Within BEEF-vdW, SnZnTe₂ (space group R-3m) is found to have a calculated band gap of 0.00 eV.
Within HISS, scheelite WSrO₄ (+1.5% strain along the [110] axis, no transverse cell relaxation) is found to have a calculated band gap of 6.83 eV.